- amorphous InGaZnO$_4$ (a-InGaZnO$_4$), Ga atom (with a share of the trapped electrons; neighbours O at 1.94, 1.95 and 1.97 Å; nearest metal Zn at 2.44 Å; 1.47 Å from the defect) at an O vacancy holding one H (charge -1; as H on metal; the missing O was bonded to 3 In and 1 Ga; nearest metals Ga at 1.5 Å, Zn at 1.9 Å, Ga at 2.2 Å, Zn at 3.2 Å and Ga at 3.3 Å): HSE06 ΔSCF on r2SCAN geometries (remark: not checked against measurements; a learned potential made the glass; metals trap two of the electrons, and in HSE06 such forms are almost never as stable as charge +1; without the cell's charged background, about 0.2 eV higher per unit of positive charge) ΔBE(Ga 2p) relative to the Ga mean in the defect-free film -0.28 eV